At the r2SCAN+rVV10 level, the (10-1) facet of lead bismuth telluride (Pb₃Bi₂Te₆) (C2/m) shows an ionization potential of 4.92 eV. At the DFT (r2SCAN) level, YTa₂O₅N(310) (Pna2₁) shows an ionization potential of 6.24 eV. According to DFT (r2SCAN), the (11-1) facet of cesium lithium hafnium oxide (Cs₂Li₂HfO₄) (C2/m) has an ionization potential of 3.70 eV. According to DFT (r2SCAN), the (100) facet of copper aluminum oxide (CuAl₅O₈) (F-43m) has an ionization potential of 3.07 eV.